| formula | symmetry | case | theory | remark | result |
|---|---|---|---|---|---|
| LuTaO₄ | Cmc2₁, No. 36 | - | HSE06 | - | computed smallest direct gap 5.351 eV |
| LaPd₅ | F-43m, No. 216 | - | HSE06 | - | computed band gap 0.00 eV |
| CuAs2PtO6 | R3 | - | r²SCAN-L | - | net magnetic moment 0.10 μB per atom |
| Mo₃MnAl₂C₂ | P3m1, No. 156 | - | r2SCAN | - | formation energy -0.21 eV per atom |
| Co2Ag3Ni3 | Amm2 | - | MACE-MPA-0 (machine-learned potential) | - | formation energy 0.24 eV per atom |
| CsMg2Be2As3 | Pmmm | - | HSE06 | - | computed band gap 1.34 eV |
| AuPd2InSn4 | P-3m1 | - | MACE-MPA-0 (machine-learned potential) | - | lowest optical phonon at the zone centre (negative if imaginary) 36.19 cm⁻¹ |
| Ni₅TiS₂ | I4/mmm, No. 139 | - | LDA | - | density of states within about 0.2 eV of the Fermi level 0.630 states/eV per atom |
| BaMoSe₃ | P6₃/mmc, No. 194 | P = 1 GPa | r2SCAN | - | density of states within about 0.2 eV of the Fermi level 0.388 states/eV per atom; spin polarisation near the Fermi level 66.20 %; largest spin moment on one atom 1.386 μB |
| Ba₂PbS₃ | P-3m1, No. 164 | - | PBEsol+D3(BJ) | - | mean electron effective mass 0.35 electron masses |
| EuAu | Cmcm, No. 63 | - | EV93 | - | net magnetic moment 3.70 μB per atom |
| Pb₂SiGe₂ | Cm, No. 8 | uniaxially strained by +2% along [100] | PET-MAD-S 1.6 (machine-learned potential) | - | energy relative to the unstrained cell 2.239 meV/atom; uniaxial stress, positive in tension 1.232 GPa |
| FeB-type HfSi | Pnma | - | PBEsol | - | density of states within about 0.4 eV of the Fermi level 0.265 states/eV per atom |
| CuZnHgBSe₄ | I-4, No. 82 | uniaxially strained by -0.5% along [100] | r2SCAN | - | computed smallest direct gap 0.538 eV |
| HfRhPtZn | I-4m2, No. 119 | - | PBEsol | - | density of states within about 0.2 eV of the Fermi level 0.286 states/eV per atom; mean Fermi velocity 7.314 10⁵ m/s |
| Ti₇In₄ | R-3m, No. 166 | uniaxially strained by +0.5% along [0001] | BEEF-vdW | doubtful | largest spin moment on one atom 0.572 μB |